First-principles data

We ran DFT (PBEsol) on diffusion of the pair of substitutional O and a vacancy on N sites along the (10-13) twin boundary in WC-type TaN (remark: not checked against measurements) and found that its E_segr vs the same defect in bulk TaN (<0 = bound) is -3.96 eV.